| compound | symmetry | system | functional | remark | calculated band gap [eV] |
|---|---|---|---|---|---|
| In3GaTe2Se2 | P3m1 | +2.4% biaxial strain in the (0001) plane | HSE06@PBE | doubtful: a single step from semilocal orbitals may not be sound here | 0.30 |